Calculated properties

Tb6Ni7Ga5 (Cm, no. 8) / DFT-PBE / elastic shear modulus: 25 GPa / Young's modulus (Y): 69 GPa
cubic Laves phase GdPt2 / DFT-r2SCAN / elastic shear modulus: 77.9 GPa / Young's modulus (Y): 203 GPa
VSiSb (P4/nmm, no. 129) / DFT-PBE / elastic shear modulus: 104 GPa / Young's modulus (Y): 246 GPa
Li3HoBr6 (C2/m, no. 12) / r2SCAN+rVV10 / elastic shear modulus: 13 GPa / Young's modulus (Y): 33 GPa
Y3In (Pm-3m) / DFT-r2SCAN / elastic shear modulus: 31 GPa / Young's modulus (Y): 76 GPa
YNiSb2 (P4/nmm) / DFT-r2SCAN / elastic shear modulus: 29 GPa / Young's modulus (Y): 78 GPa
ScMg4Au3 (Pbam, no. 55) / DFT-r2SCAN / elastic shear modulus: 29 GPa / Young's modulus (Y): 77 GPa
CeP (Fm-3m) / DFT-PBE / elastic shear modulus: 50 GPa / Young's modulus (Y): 122 GPa
Ni2AuSn2Sb2 (R-3m, no. 166) / DFT-r2SCAN / elastic shear modulus: 28 GPa / Young's modulus (Y): 77 GPa
Cs2Pt (Pnma, no. 62) / r2SCAN+rVV10 / elastic shear modulus: 7 GPa / Young's modulus (Y): 19 GPa
CsBe2GeAs3 (Ama2) / DFT-r2SCAN / elastic shear modulus: 41 GPa / Young's modulus (Y): 100 GPa
ZrCoSi (Pnma, no. 62) / DFT-r2SCAN / elastic shear modulus: 96 GPa / Young's modulus (Y): 241 GPa
MnNiAs (P-62m) / DFT-r2SCAN / elastic shear modulus: 52 GPa / Young's modulus (Y): 136 GPa
Ni3Si (I4/mmm) / DFT-r2SCAN / elastic shear modulus: 86 GPa / Young's modulus (Y): 230 GPa; vs experiment: Ni3Si (Pm-3m): Young's modulus 139.3 GPa
GdMgAu2 (P4/mmm, no. 123) / DFT-PBE / elastic shear modulus: 8 GPa / Young's modulus (Y): 22 GPa
V6IrPt (Pm-3, no. 200) / DFT-r2SCAN / elastic shear modulus: 120 GPa / Young's modulus (Y): 310 GPa